Computed values

According to r2SCAN+rVV10, the reaction Si-H + H2 → Si-H + H2 of one molecule with one Si-H bond in hydrogenated amorphous silicon carbide (SiC:H) with 42% H (modelled as Si40C44H60) (at one 1.49 Å bond picked for a low transition state, with the attacked Si bonded to 1 H and 3 C, and the leaving H to 1 Si, with the molecule beside it, before it reacts) (remark: the glass is a bond-switching model) has a distance between the attacked Si and the leaving H of 1.49 Å, a Si–H distance (attacked atom to the molecule's attacking atom) of 3.29 Å, a H···H distance (attacking atom of the molecule to transferred atom) of 0.75 Å and a separation between the leaving and transferred hydrogen atoms of 2.18 Å.
At the r2SCAN+rVV10 level, the reaction Si-H + HCl → Si-Cl + H2 of one molecule with one Si-H bond in hydrogenated amorphous SiCN with 39 atomic percent hydrogen (simulated as Si36N22C28H54) (at one 1.5 Å bond picked for a low transition state, with the attacked Si bonded to 1 H, 2 N and 1 C, and the leaving H to 1 Si, with the molecule beside it, before it reacts) (remark: the glass is a bond-switching model) shows a distance between the attacked Si and the leaving H of 1.53 Å, a Si–Cl distance (attacked atom to the molecule's Cl) of 3.54 Å, a separation of the migrating hydrogen from the molecule-derived chlorine of 1.37 Å and a separation between the leaving and transferred hydrogen atoms of 1.19 Å.
At the r2SCAN+rVV10 level, the reaction Si-H + H2 → Si-H + H2 of one molecule with one Si-H bond in hydrogenated amorphous Si network (H12Si108) in which 10% of the atoms are H (at one 1.5 Å bond picked for a low product, with the attacked Si bonded to 1 H and 3 Si, and the leaving H to 1 Si, with the molecule beside it, before it reacts) (remark: a learned potential made the glass) shows a distance between the attacked Si and the leaving H of 1.50 Å, a Si–H distance (attacked atom to the molecule's attacking atom) of 3.86 Å, a H···H distance (attacking atom of the molecule to transferred atom) of 0.75 Å and a separation between the leaving and transferred hydrogen atoms of 2.55 Å.